La2RuZn4 (P4/nmm, no. 129), (100)-oriented surface, 10.6 Å thick layer by optPBE-vdW => density of electronic states g(E) within roughly 0.2 eV on either side of the Fermi level 0.543 states/eV per atom
Ru2Ti3 (P4/mmm, no. 123), (110)-oriented surface, 4.3 Å thick layer by HSE06 => density of electronic states g(E) within roughly 0.2 eV on either side of the Fermi level 0.512 states/eV per atom
CuLa3 (P4/mmm, no. 123) by optB88-vdW => density of electronic states g(E) within roughly 0.2 eV on either side of the Fermi level 1.396 states/eV per atom, ⟨vF⟩ 3.324 10⁵ m/s
Ru4V5W (P4/mmm, no. 123), (101)-oriented surface, 11.7 Å thick layer by MVS => density of electronic states g(E) within roughly 0.2 eV on either side of the Fermi level 0.962 states/eV per atom
RhTa2Zr2 (I4/mmm, no. 139), (110)-oriented surface, 9.4 Å thick layer by BLYP => density of electronic states g(E) within roughly 0.2 eV on either side of the Fermi level 0.989 states/eV per atom
LaPd4Sn6, (001) film, about 10 Å thick (on the ordered crystal's own axes) by r²SCAN (remark: doubtful) => density of electronic states g(E) within roughly 0.2 eV on either side of the Fermi level 0.358 states/eV per atom
AlMnV4 (P4/mmm, no. 123) by r²SCAN => density of electronic states g(E) within roughly 0.2 eV on either side of the Fermi level 1.049 states/eV per atom
NpCuPO (P4/nmm) by r²SCAN => density of electronic states g(E) within roughly 0.2 eV on either side of the Fermi level 0.901 states/eV per atom, spin polarization near the Fermi level 88.37 %, maximum atom-resolved spin moment 2.857 μB
tetragonal C2Ce (I4/mmm, no. 139), (110)-oriented surface, 15.7 Å thick layer by MS1 (remark: doubtful: the average over energy may be far from the value at the Fermi level itself, and can even change the other way) => density of electronic states g(E) within roughly 0.2 eV on either side of the Fermi level 1.494 states/eV per atom
Y3ScIn4 (P4/mmm), (110) surface, 7.7 Å film by r²SCAN => density of electronic states g(E) within roughly 0.2 eV on either side of the Fermi level 1.035 states/eV per atom
CoGa4IrSc2 (Amm2, no. 38), (010)-oriented surface, 4.1 Å thick layer by BLYP => density of electronic states g(E) within roughly 0.2 eV on either side of the Fermi level 0.911 states/eV per atom
MoTa3 (P21/m, no. 11), (100)-oriented surface, 10.6 Å thick layer by HSE06 => density of electronic states g(E) within roughly 0.2 eV on either side of the Fermi level 0.723 states/eV per atom